First-principles data

| compound | system | theory | remark | harmonic wavenumber [cm-1] | harmonic wavenumber with D in place of H [cm-1] |
|---|---|---|---|---|---|
| a-SiO2 terminated by OH at an areal density of 4.1 nm⁻² | band of the Si-O stretch of O bonded to Hf and Si (the higher in wavenumber of 2 such; one mode per cell) at the reacting site after the step (O)2Hf(NEtMe)2* + H2O → (O)2Hf(NEtMe)(OH)* + HNEtMe (earlier: Hf(NEtMe)4 binds at O-H and loses NEtMe as HNEtMe, then the grafted group loses NEtMe as HNEtMe to another O-H), supercell cross-section 1.5 nm² | r2SCAN+rVV10 | such values missed their lab check in r2SCAN+rVV10; one small patch, and a learned potential made the glass; the product may have lower forms | 1066 | 1061 |